First-principles data

Calculations on the gas-phase reaction IrH(PF3)4 → Ir(PF3)4 + H with a collision-limit estimate on PBE0-D3(BJ) (remark: not checked against measurements) yield a log₁₀ of the upper-bound high-pressure-limit rate coefficient in s⁻¹ at 200 °C of -19.1, a log₁₀ of the upper-bound high-pressure-limit rate coefficient in s⁻¹ at 300 °C of -12.6 and a log₁₀ of the upper-bound high-pressure-limit rate coefficient in s⁻¹ at 400 °C of -8.0.
Calculations on a full inhibitor layer of 3-hexyne (bound by hexyne + H* → C6H11*) on wurtzite CoO(0001) with 5.7 bridging OH per nm² (a model of cobalt's native oxide) (1.40 nm² cell, 2.8 molecules per nm²) with r²SCAN+rVV10 (remark: this method missed its lab check on layers' densities and losses; this layer may not form) yield a mean reaction energy per molecule of -1.96 eV and a reaction energy for refilling the vacancy left by the most weakly bound molecule of -1.97 eV.
With RPA@PBEsol//r²SCAN+rVV10, we obtain for the reaction HCl(g) → HCl(surface, split or whole) on initially bare bixbyite In2O3(111), after adsorbing 1.7 HCl per nm² (1.78 nm² cell) (remark: not checked against measurements) an average reaction energy from zero to this coverage of -2.35 eV.
With DFT (PBEsol), we obtain for the band of the Si-H stretch of SiH bonded to Cl and two O (one mode per cell) at the reacting site after the step O-SiHCl2* + H2O → O-SiHCl(OH)* + HCl (earlier: SiHCl3 binds at O-H and loses Cl as HCl) on amorphous SiO$_{2}$ slab bearing 4.1 OH per square nanometer of surface (1.5 nm² cell) (remark: one small patch, and a learned potential made the glass; the product may have lower forms) an average interatomic distance in the bonds that stretch of 1.479 Å.
With HSE06 hybrid DFT, we obtain for a substitutional Re impurity at the Zr site in ferroelectric orthorhombic ZrO$_{2}$ (with the pure elements as reservoirs) (remark: a hybrid suits this metal reservoir poorly; not checked against measurements) an E$_{form}$ at the VBM (q = -1) of 11.97 eV and an E$_{form}$ at the VBM (q = -3) of 21.41 eV.
Calculations on the recoil ejection of Cl from the surface of initially bare monoclinic HfO2(-111), then modified (added HCl: 3.1 per nm²) (kick along the outward normal to the Cl atom, which has 1 Cl-Hf bond to the surface and is outermost, 1.31 nm² cell at 0 K, one trajectory after a recoil of 6.016 eV) with r²SCAN molecular dynamics (remark: the fragment may still share charge with the slab where its flight was stopped) yield an E$_{kin}$,⊥ of the Cl atom at 10.3 fs of 5.26 eV, an E$_{kin}$,⊥ of the Cl atom at 19.3 fs of 4.42 eV, an E$_{kin}$,⊥ of the Cl atom at 29.8 fs of 3.69 eV, an E$_{kin}$,⊥ of the Cl atom at 41.8 fs of 3.13 eV and an E$_{kin}$,⊥ of the Cl atom at 53.8 fs of 2.73 eV.
With r2SCAN meta-GGA, we obtain for a Ga atom (neighbours O at 1.83, 1.88 and 1.96 Å; H at 1.52 Å; nearest metal In at 3.08 Å; 1.52 Å from the defect) at an O vacancy holding two H (charge 0; as two H on metals; the missing O was bonded to 2 In and 1 Ga; nearest metals Ga at 1.8 Å, In at 2.3 Å, Zn at 2.8 Å, In at 2.9 Å and Zn at 3.5 Å) in a-InGaZnO$_{4}$ (cooling rate 270 K/ps) (remark: such values missed their lab check; a learned potential made the glass; includes a lasting rearrangement of the glass) a ⁷¹Ga quadrupole coupling C_Q (eQV_zz/h) of -40.6 MHz and an electric field gradient asymmetry parameter of 0.66.
Calculations on the reaction HiPr-amd* → iPr-amd* + H* on Co(0001) (HiPr-amd: N,N'-diisopropylacetamidine, iPr-amd: N,N'-diisopropylacetamidinate) with harmonic transition-state theory on optB88-vdW//rev-vdW-DF2 (remark: the same calculation in rev-vdW-DF2 missed its lab check on barriers) yield a lg(k$_{fwd}$/s⁻¹) at 200 °C of 7.1, a lg(k$_{fwd}$/s⁻¹) at 300 °C of 8.3, a lg(k$_{fwd}$/s⁻¹) at 400 °C of 9.1, a log10 of the reverse rate constant in s⁻¹ at 300 °C, per site at unit coverages of 3.2 and a log10 of the reaction probability per gas-surface collision at 300 °C of 0.0.
Calculations on the gas-phase dissociation 1,4-C6H4F2⁺ → C6H3F2⁺ (SMILES Fc1[c]cc(F)cc1) + H (parent molecule: 1,4-difluorobenzene) with ωB97M-V//ωB97X-D3(BJ) (remark: not checked against measurements) yield a fragmentation energy at 0 K of 5.10 eV.
Calculations on an isolated neutral H–Y atom pair (lowest electronic state found, spin-unrestricted) with scalar-relativistic r²SCAN yield a number of excess majority-spin electrons at a distance of 0.25 Å of 4, a number of excess majority-spin electrons at a distance of 0.3 Å of 4, a number of excess majority-spin electrons at a distance of 0.45 Å of 2, a number of excess majority-spin electrons at a distance of 0.5 Å of 2, a number of excess majority-spin electrons at a distance of 0.6 Å of 0.00 and a number of excess majority-spin electrons at a distance of 0.7 Å of 0.00.
Calculations on a substitutional Sn impurity at the Si site in 3C-SiC (F$\bar{4}$3m) (with the pure elements as reservoirs) with rev-vdW-DF2 with HSE06 band edges (remark: not checked against measurements) yield a formation energy (E$_{F}$ = E$_{g}$/2) of 3.04 eV and a q minimizing the formation energy E$_{f}$(q) at E$_{F}$ = E$_{g}$/2 above the VBM of 0.00 e.
With r²SCAN+rVV10, we obtain for initially bare Al(100), after adsorbing 12.6 F per nm² (1.27 nm² cell) (remark: a rebuilt layer, which a real surface needn't reach; from a provisional projection) an average F–Al ICOHP of added F bonded to 2 Al of -4.84 eV and a mean BO(F–Al) by ICOBI, added F bonded to 2 Al of 0.36.